Computed values

wurtzite BeO, self-trapped electron
functional: DFT-r2SCAN
remark: no self-trapped carrier was found
stabilisation energy of the self-trapped state: 0.00 eV

Pr3WO6(BO3) (P63), neutral B vacancy, B-rich
functional: DFT-r2SCAN
formation energy: 9.31 eV

orthorhombic SiAs2, H interstitial (H(i))
functional: r²SCAN+rVV10 with HSE06 band edges
(+/-) transition level above the valence band: 0.76 eV
(+/-) transition level below the conduction band: 0.74 eV

N2 Sc1 Ti1(1 0 0) surface (No. 123), terminated by half a layer of ScN over TiN
functional: DFT-r2SCAN
surface energy σ: 2.04 J m-2

Cd1 I2 (No. 156)
functional: r²SCAN+rVV10
E_exf: 12.6 meV/Å²
energy per atom required to isolate a layer from the bulk: 66 meV per atom
single-layer ionisation potential: 6.64 eV

H2 O2 Sr1(1 0 1) surface (No. 62), terminated by half a layer of O over 2 H, from the bulk band edges
functional: DFT-r2SCAN
electron affinity: 0.95 eV

Sb1 Te1 U1(0 0 1) surface (No. 129), terminated by Te over U
functional: r²SCAN+rVV10
sphere-integrated magnetisation of the outermost uranium atoms: 2.64 μ_B

Ba1 Pt2 Si2(1 1 0) surface (No. 15), terminated by Ba over Si
functional: DFT-r2SCAN
mean of the two principal surface stresses (tension positive): 0.1 N/m

La3 Mg1 O1(1 1 1) surface (No. 221), terminated by La3Mg over O and, on the other side, terminated by O over La3Mg
functional: r²SCAN+rVV10
surface energy γ̄ (mean of top and bottom surfaces): 1.10 J m-2
tensile surface stress averaged over both faces and all in-plane directions: 0.0 N/m

Ag2GaAlO4 (P-3m1), Al vacancy
functional: r²SCAN with HSE06 band edges
(2-/3-) triple acceptor level above the valence band: 1.44 eV
(2-/3-) triple acceptor level below the conduction band: 0.99 eV

Ga2SbAs (I-42d), As vacancy, in the growth that favours it most
functional: r²SCAN+rVV10 with HSE06 band edges
formation energy with the Fermi level at midgap: 2.05 eV

BaThBr6 (Pmma), Th on the Ba site, growth conditions most conducive to defect formation
functional: r²SCAN+rVV10 with HSE06 band edges
remark: further charges may be stable
formation energy at the VBM for charge state +2: -6.43 eV

Zr10Si7 (P-31m), (10-10) surface, ending in 2 Si over 2 Zr
functional: DFT-r2SCAN
mean of the two principal surface stresses (tension positive): 2.8 N/m

Al1 Sr3 Zn1 (No. 63)
functional: r²SCAN+rVV10
enthalpy of formation: -0.13 eV atom⁻¹

AuCl (I41/amd), self-trapped hole
functional: r²SCAN+rVV10
remark: no self-trapped carrier was found
stabilisation energy of the self-trapped state: 0.00 eV

Ca15 Sr1(1 0 0) surface (No. 123), terminated by SrCa7 over 8 Ca
functional: DFT-r2SCAN
electron work function: 2.74 eV